Computed values

r2SCAN gives Mg2Au4Sn in C2/m an electronic density of states near the Fermi level (within about 0.4 eV) of 0.283 states/eV per atom.
LDA+U gives neutral interstitial C in YCu$_3$O$_4$ in Pm$\bar{3}$n (32-atom host supercell) an electronic density of states near the Fermi level (within about 0.4 eV) of 0.343 states/eV per atom.